DFT results

crystal  space group  system  theory  remark  result  measured
B2 SrO  -  -  DFT (r2SCAN)  -  shear modulus 34 GPa; Young's modulus 92 GPa  SrO (cubic, Fm-3m): Young's modulus = 143 GPa (293 K, polycrystal average from single-crystal data); SrO (rocksalt, Fm-3m): shear modulus = 59 GPa
orthorhombic La₂Sb₃O₉H₃  #62  -  DFT (r2SCAN)  -  density 5.61 g/cm³; energy above competing phases 338 meV/atom; cohesive energy 4.55 eV/atom  -
scheelite-type DyNbO₄  -  neutral vacant O site, O-rich conditions  DFT (r2SCAN)  -  defect formation energy 6.28 eV  -
tetragonal Zn₂SnGeAs₄  #82  -  r2SCAN+rVV10  -  density 5.47 g/cm³; energy above competing phases 6 meV/atom; cohesive energy 3.12 eV/atom  -
orthorhombic AgC₄N₃  #46  -  hybrid DFT (HSE06)  -  computed least direct gap 4.71 eV  -
cristobalite-type BPO₄  #82  (100) facet  DFT (r2SCAN)  -  surface energy 0.81 J/m²  -
orthorhombic InAl₄Sb₅  #44  (110) facet  DFT (r2SCAN)  -  surface energy 0.74 J/m²  -
orthorhombic ErPtGa  #62  -  DFT (r2SCAN)  -  bulk modulus 128 GPa  -
Cu2HgIn2S5  Cm  -  hybrid DFT (HSE06)  -  volume 22.4 Å³ per atom  -
Sc4AsTe3  Cmmm  (201) surface  RPBE  -  adsorption energy of H by RPBE 0.14 eV; adsorption energy of OH by RPBE -1.34 eV; adsorption energy of H less that of OH by RPBE 1.49 eV  -
La3Sb2Te  Immm  -  r2SCAN+rVV10  -  shear modulus 33 GPa; Young's modulus 83 GPa  -
Cu3Cd2O5  Cmmm  (021) surface  DFT (r2SCAN)  may be polar  surface energy 0.84 J/m²  -